According to MACE-MPA-0 (machine-learned potential), HfSi5C6 in Pm has a K0 of 183 GPa.
At the SevenNet-0 (machine-learned potential) level, trigonal HfMoN2 in P-3m1 shows a K0 of 291 GPa.
At the vdW-DF level, tetragonal Ge3C in P-4m2 shows a K0 of 73 GPa.
According to SevenNet-l3i5+D3(BJ) (machine-learned potential), As3Ga2AlN6 in Cm has a K0 of 94 GPa.
At the GFN1-xTB (tight binding) level, orthorhombic TaW2MoS8 in Pmm2 shows a K0 of 61 GPa.
According to PET-MAD-S 1.6+D3(BJ) (machine-learned potential), rhombohedral BiSb3SeTe5 in R3m has a K0 of 32 GPa.
At the SevenNet-0 (machine-learned potential) level, tetragonal LuCeSn6 in P4/mmm shows a K0 of 62 GPa.
According to MACE-MPA-0 (machine-learned potential), orthorhombic Fe2Pt3PdNi2 in Pmm2 has a K0 of 215 GPa.
According to MACE-MPA-0 (machine-learned potential), rhombohedral Ag3SbO3 in R3c has a K0 of 55 GPa.
According to PET-OMat-S (machine-learned potential), tetragonal Mn9PtNi2 in P4/mmm (remark: not the ground state) has a K0 of 147 GPa.
At the PET-OMat-S+D3(BJ) (machine-learned potential) level, Sb4SeTe5 in R-3m shows a K0 of 36 GPa.
At the PET-OMat-S (machine-learned potential) level, tetragonal CrCuTe2 in P4/mmm shows a K0 of 63 GPa.
According to PET-OMat-S (machine-learned potential), monoclinic W4GeSi7 in Pm has a K0 of 209 GPa.
At the DFT (r2SCAN) level, willemite-II Si3N4 in I-43d shows a K0 of 274 GPa. In experiments on Si3N4 (phase not stated), the bulk modulus is 235 GPa (ceramic).
At the DFT (LDA) level, trigonal Al3PAsSb in P3m1 shows a K0 of 70 GPa.
According to PET-OMAD-S (machine-learned potential), anti-Ruddlesden-Popper Ca4Sb2O has a K0 of 51 GPa.
At the PET-OMAD-S (machine-learned potential) level, trigonal YScGaN3 in P3m1 shows a K0 of 187 GPa.
At the DFT (LDA) level, rhombohedral PbHgTe2 in R-3m shows a K0 of 63 GPa.
According to DFT (PBE), monoclinic GaInSb2 in C2/m has a K0 of 49 GPa.
At the PET-OMat-S (machine-learned potential) level, orthorhombic RuNiGe2 in Pmc2_1 shows a K0 of 158 GPa.
At the PET-MAD-S 1.6 (machine-learned potential) level, rhombohedral CdSn2As2 in R-3m shows a K0 of 49 GPa.
According to DFT (PBE), AgWO3 in Pm-3m has a K0 of 222 GPa.
According to MACE-MPA-0 (machine-learned potential), monoclinic Ti4IrNi3Si4 in Pm has a K0 of 167 GPa.
At the RPBE level, tetragonal AgO in P4_2/mmc shows a K0 of 88 GPa.